Calculations on Cd2Te3Zn [Cm, No. 8] with Stillinger-Weber (force field) yield a lowest zone-center optical phonon frequency (negative if imaginary) of 45.75 cm^-1.
With PBE, we obtain for Ge2NbO6Sc [Amm2, No. 38] a mass per unit volume of 4.486 g/cm3, a mean nearest-neighbour distance of 1.928 Å, a length of lattice vector a of 7.926 Å, a unit-cell edge length b of 5.883 Å, a c of 6.020 Å and a ⟨dNN⟩ (Ge site, 3-fold coordination) of 2.049 Å.
With r2SCAN, we obtain for NiMn6SnO12 [Cm] a largest on-site spin moment of 3.860 μB.
With PBEsol, we obtain for ZnSnO3 (zinc metastannate) [R32, No. 155] a calculated band gap of 1.14 eV. When ZnSnO3 (phase not stated) is measured, the band gap is 3.5 eV (1e+20 carriers per cm³).